First-principles data

Task: estimate the r2SCAN+rVV10 result for a single Al adatom at a densely packed step edge of Cu(100).
Answer: energy at the step's foot relative to the terrace -0.506 eV